First-principles data

| formula | symmetry | method | remark | result |
|---|---|---|---|---|
| Ti₃IrO | No. 63 | DFT (r2SCAN) | - | enthalpy of formation -1.60 eV atom⁻¹ |
| molybdenum digermanide | No. 180 | DFT (r2SCAN) | - | average QTAIM atomic volume of Mo 15.1 Å3; average QTAIM atomic volume of Ge 15.0 Å3 |
| C₁₆H₂₁ClNRu | No. 2 | r2SCAN+rVV10 | - | occupation n_2p per N atom 3.9; barycentre of the filled part of the N 2p band referenced to the valence band edge Ev -6.41 eV; occupation n_1s per H atom 0.6; barycentre of the filled part of the H 1s band referenced to the valence band edge Ev -6.22 eV; occupation n_4d per Ru atom 6.7; barycentre of the filled part of the Ru 4d band referenced to the valence band edge Ev -2.11 eV |
| V₂CrIrN | No. 123 | DFT (r2SCAN) | - | Js 0.037 T; spin polarization ratio at the Fermi level -2 % |
| K₂AgGeBr₅ | No. 36 | r2SCAN+rVV10 | - | electron DOS mass mde 1.9 m0; conduction-band effective DOS at 300 K 6.6e+19 cm⁻³; energy offset of the second conduction band from the first 0.07 eV; hole mass 2.0 m0; hole density-of-states effective mass 3.1 m0; effective density of states in the valence band at 300 K 1.4e+20 cm⁻³ |
| ScAu₂Sb | No. 123 | DFT (r2SCAN) | metallic, and in good metals electrons carry most of the heat | B/G ratio 4.35; longitudinal wave velocity 3.41 km/s; shear-wave speed cs 1.43 km/s; vm 1.62 km/s; TD 178 K; minimum lattice thermal conductivity κ_min 0.48 W m-1 K-1 |
| YAuSe₂ | No. 31 | r2SCAN+rVV10 | - | occupation n_4d per Y atom 1.7; occupation n_5d per Au atom 9.6; barycentre of the filled part of the Au 5d band referenced to the valence band edge Ev -3.15 eV; occupation n_4p per Se atom 4.7; barycentre of the filled part of the Se 4p band referenced to the valence band edge Ev -2.66 eV |
| Ti3Rh2Zn | P4/mmm | DFT (r2SCAN) | - | bare conduction-electron plasma energy Ep 4.52 eV; smallest principal value of unscreened ħω_p 3.28 eV; lowest plasmon energy 13.33 eV; plasmonic FOM (−Re ε/Im ε) at 633 nm 0.19; αs (opaque sample) 42 %; luminous transmittance T_lum for a 10 nm thin film 32 % |
| MgSc4S5 | I4/m | DFT (r2SCAN) | - | density of states at the Fermi energy 0.45 per eV per atom |
| C₁₆H₂₄N₆O₁₀ | No. 2 | r2SCAN+rVV10 | - | electron DOS mass mde 10 m0; conduction-band effective DOS at 300 K 7.9e+20 cm⁻³; energy offset of the second conduction band from the first 0.02 eV; hole mass 7.3 m0; hole density-of-states effective mass 6.7 m0; effective density of states in the valence band at 300 K 4.4e+20 cm⁻³ |
| V₄Cr₃Al | No. 123 | DFT (r2SCAN) | - | shear elastic modulus 70.4 GPa; Young's modulus of elasticity 178 GPa; Poisson coefficient 0.26; mass per unit volume 6.16 g/cm3; bulk modulus 125 GPa; Ranganathan–Ostoja-Starzewski anisotropy index 0.10 |
| Pt3Cu2Ga | Cmmm | DFT (r2SCAN) | - | ε2^inter(0.5 eV) 39; ε2^inter(0.75 eV) 21; ε2^inter(1 eV) 22; ε2^inter(1.25 eV) 19; ε2^inter(1.5 eV) 18; ε2^inter(2 eV) 18 |